r2SCAN+rVV10 run on one Ru adatom on the Ag(111) surface biaxially compressed by 1.5% finished: distance to the closest Ag atom at the energetically most favorable site = 2.68 angstrom, height above the topmost atom of the clean surface at the most stable adsorption site = 2.02 angstrom, net Bader charge at the lowest-energy adsorption site = 0.17 e, magnitude of the Hirshfeld atomic spin population N↑ − N↓ of the adatom at the minimum-energy site = 2.85 Bohr magnetons, E_hcp − E_fcc = 0.012 eV